Compound	Space group	expt.	Method	Formation energy [eV/atom]
NpO6W	P-1	-	r2SCAN	-2.61
AsTeY	Cmcm	-	PBE	-1.12
CsHO	Pnma	CsHO (Cmcm): formation enthalpy = -417 kJ/mol (298 K)	r2SCAN	-1.41
BaN7Si4Y	P6_3mc	-	r2SCAN	-1.47
Te3I	C2/m	-	rev-vdW-DF2	0.04
PaSb	Fm-3m	-	r2SCAN	-0.55
AsRuSe	P2_1/c	-	r2SCAN+rVV10	-0.50
Ca2S7Y6	Fm-3m	-	r2SCAN+rVV10	-2.20
Ba2N2Ni3	Cmce	-	r2SCAN+rVV10	-0.51
ThOI2	R3m	ThOI2 (phase not stated): formation enthalpy = -228.2 kcal/mol (298 K)	optB86b-vdW	-2.33
BaPdH	Cmcm	-	r2SCAN	-0.52
TmNiGe3	Cmmm	-	r2SCAN	-0.57
Pb5Pd4	R-3m	-	r2SCAN	-0.18
GeHMgY	P-6m2	-	r2SCAN	-0.60
CrV2O7	C2	-	r2SCAN+U	-2.17
TiIr	Cmcm	-	PBE	-0.78
CrGeLiO4	Pmc2_1	-	r2SCAN+U	-2.19
BaAcAl4	P6/mmm	-	r2SCAN	-0.37
Be4KNdP4	P-3m1	-	r2SCAN	-0.69
BaO3Ti	Cmcm	BaO3Ti (P4mm): formation enthalpy = -1659.8 kJ/mol (298 K)	r2SCAN+rVV10	-3.39
CsF11Pb5	Cm	-	r2SCAN	-2.57
CoN3Th2	Immm	-	r2SCAN+rVV10	-1.50
BaRu4Sc2Ti3	P4/nmm	-	r2SCAN	-0.59
Al5Ni2Zr	I4/mmm	-	r2SCAN	-0.62